DFT results

r2SCAN gives Sb migration along the Ti-terminated Rh(111)/TiN(111) coincidence interface (matched at 16:13 surface cells, rotated by 13.9°, TiN strained by -0.4% and -0.4%) (remark: this method missed its lab check; an idealized interface) a relative energy of substitutional Sb, referenced to the most stable Sb state there of 0.00 eV and a ΔE(Sb_Rh–V_Rh) vs. the lowest-energy Sb configuration there of 1.13 eV.